r2SCAN+D3(BJ) gives rhombohedral KB₂NbO₆ in R3̄ (remark: doubtful) a conduction-band effective mass of 1.22 mₑ. SevenNet-l3i5 (machine-learned potential) predicts that trigonal BiAuAs in P3m1 has an atomic volume of 24.6 Å^3/atom. WC predicts that cubic ZnPdCuMg in F4̄3m has a formation energy from the elements of -0.36 eV/atom. hybrid DFT (HSE06) predicts that trigonal ZrMg₂N₂ in P3̄m1 (-1% uniaxial strain along [0001]) has a lowest Γ-point phonon frequency excluding acoustic modes (imaginary reported as negative) of 164.8 cm^-1. DFT (r2SCAN) gives tetragonal Al₃Rh₂Ti in P4/mmm an atomic volume of 14.2 Å^3/atom. PET-MAD-S 1.6 (machine-learned potential) predicts that orthorhombic MoHf₃ in Immm (on the lattice of Ti3Mo) (remark: without LO-TO splitting) has a highest optical phonon frequency at Γ of 220 cm^-1. DFT-PBEsol predicts that Nb2MoPt in Fm-3m has a mean density of states in a window of roughly ±0.2 eV centred on EF of 1.239 states/eV per atom, a ⟨vF⟩ of 3.223 10⁵ m/s, an isotropic shear modulus μ (Hill approximation) of 52.14 GPa, a VRH Young's modulus of 145.9 GPa, a C11 of 268.1 GPa and a C12 of 226.6 GPa. DFT (r2SCAN) gives trigonal HgCd₂SSe₂ in P3m1 a theoretical band-gap energy of 0.39 eV. BEEF-vdW predicts that orthorhombic Zn₂Cd₂S₃Se in Cmm2 (+1.2% uniaxial strain along [010]) has an atomic volume of 24.4 Å^3/atom. mBJ gives rhombohedral Zn₃MgSeTe₃ in R3m a theoretical minimum direct band gap of 2.554 eV. GW (G0W0 from r2SCAN) predicts that tetragonal CaAg₂O₄ in I4₁/a has a theoretical minimum direct band gap of 2.393 eV. MACE-MPA-0 (machine-learned potential) gives trigonal Ga₄B₂As₃Sb₃ in P3m1 (+1.5% biaxial strain in the (0001) plane, other dimensions held) (remark: without LO-TO splitting) a highest optical phonon frequency at Γ of 438 cm^-1. PET-OMAD-S (machine-learned potential) gives trigonal Ti₅TaC₃ in P31m a C44 of 39.35 GPa, a VRH Poisson's ratio of 0.288, a polycrystalline longitudinal sound velocity of 6.154 km/s, a S-wave velocity of the polycrystalline material of 3.357 km/s and a θD from the mean sound velocity of 473.4 K. BEEF-vdW gives orthorhombic Ga₄SrBaS₄Se₄ in C222 (at 4 GPa) a theoretical minimum direct band gap of 2.258 eV. r2SCAN+SOC gives orthorhombic RhV in Cmcm a mean density of states in a window of roughly ±0.4 eV centred on EF of 0.875 states/eV per atom. MACE-MPA-0 (machine-learned potential) predicts that hexagonal RuScMg in P6̄2m has a B0 of 103 GPa. DFT-PBEsol gives MgLu2GeO6 in R3 (+1.2% biaxial strain in the (0001) plane) a lowest Γ-point phonon frequency excluding acoustic modes (imaginary reported as negative) of 119.5 cm^-1, a relative permittivity εr (electronic contribution, averaged over directions) of 4.216, a directionally averaged long-wavelength refractive index of 2.053 and a birefringence Δn (ne − no) of -0.052. PBEsol0 gives rhombohedral YIn₂Sc₂N₅ in R3m a lowest Γ-point phonon frequency excluding acoustic modes (imaginary reported as negative) of 83.83 cm^-1. hybrid DFT (HSE06) predicts that Rb3CuI2 in Immm (+1% biaxial strain in the (001) plane) has a largest Rb–ligand distance in the first coordination shell of 3.740 angstrom and a lattice strain perpendicular to the (001) planes of -0.780 %. N12 predicts that cubic RuCr₂ in Fd3̄m has a mean density of states in a window of roughly ±0.4 eV centred on EF of 0.873 states/eV per atom. SevenNet-0 (machine-learned potential) predicts that Ga4AlP2Bi3 in R3m has a lowest Γ-point phonon frequency excluding acoustic modes (imaginary reported as negative) of 24.21 cm^-1. DFT-PBEsol gives rhombohedral Al₄Ag in R3̄m (-1% uniaxial strain along [11-20]) an atomic volume of 16.2 Å^3/atom. MACE-MPA-0+D3(BJ) (machine-learned potential) predicts that monoclinic Sn₃CdCaO₈ in Cm has a B0 of 116 GPa. DFT-PBEsol gives orthorhombic Ag₂SiS₃ in Cmc2₁ a B0 of 64 GPa.